Within GGA-PBE, monoclinic VTiNbO<sub>6</sub> (Cm) (biaxially strained by +3% in the (001) plane, cell otherwise fixed) is found to have a net magnetization of 0.22 μB per atom.